DFT results

[r2SCAN+U] Sr3NiInO6 in No. 14: mean Bader charge (Sr) = 1.59 e, mean Bader charge (Ni) = 1.35 e, mean Bader charge (In) = 1.82 e, mean Bader charge (O) = -1.32 e
[r2SCAN meta-GGA] Li2Pt2Zn3Al in P-4m2: mean Bader charge (Li) = 0.85 e, mean Bader charge (Pt) = -2.09 e, mean Bader charge (Zn) = 0.24 e, mean Bader charge (Al) = 1.77 e
[r2SCAN meta-GGA] VNiB3 in No. 63: mean Bader charge (V) = 1.32 e, mean Bader charge (Ni) = 0.26 e, mean Bader charge (B) = -0.53 e
[r2SCAN meta-GGA] La2Ni3ZnGa4 in No. 115: mean Bader charge (La) = 1.52 e, mean Bader charge (Ni) = -0.65 e, mean Bader charge (Zn) = -0.19 e, mean Bader charge (Ga) = -0.22 e